{"formula": "non-crystalline SiO₂ carrying 4.1 OH per nm² of surface", "case": "C atom (in a molecule with no bond to the surface; bonded to 2 H, C and Si) of intact adsorbed (3-aminopropyl)triethoxysilane, 0.69 nm⁻² coverage", "xc": "r2SCAN ΔSCF on r2SCAN+rVV10 geometries", "remark": "not checked against measurements; one small patch, and a learned potential made the glass; the surface is metastable, as it has a lower form", "core-level C 1s binding-energy shift (relative to C bonded to 2 H, C and Si in gaseous APTES) [eV]": 0.60, "initial-state part of the C 1s shift (relative to C bonded to 2 H, C and Si in gaseous APTES) [eV]": 1.16, "final-state (screening) part of the C 1s shift (relative to C bonded to 2 H, C and Si in gaseous APTES) [eV]": -0.56}
{"formula": "bare (001) surface of monoclinic HfO₂", "case": "C atom (in C5H7O2; bonded to H and 2 C) of reacted acetylacetone (enol) (split into C5H7O2 (on Hf) and H (on O)), 0.95 nm⁻² coverage", "xc": "PBEsol ΔSCF on r2SCAN+rVV10 geometries", "remark": "not checked against measurements; the surface is metastable, as it has a lower form; other products may be lower", "C 1s core-electron binding energy shift (ΔCEBE) from the C whose bonded neighbours are H and 2 C in gas-phase H(acac) [eV]": 0.33}